[r2SCAN] Au2In6Sn in P-3m1, No. 164, P3m1 order with 17% unlike pairs: mass density = 8.580 g cm⁻³, mean NN distance = 2.883 Å, cell parameter a = 4.699 Å, lattice parameter c = 24.32 Å
[r2SCAN+D3(BJ)] Cs2S in P42/mnm: mass density = 3.054 g cm⁻³, mean NN distance = 3.396 Å, cell parameter a = 7.632 Å, lattice parameter c = 5.561 Å, mean first-shell distance at the Cs site = 3.396 Å [experimental value: Cs2S (Pnma): density 4.15 g/cm³ (pycnometric)]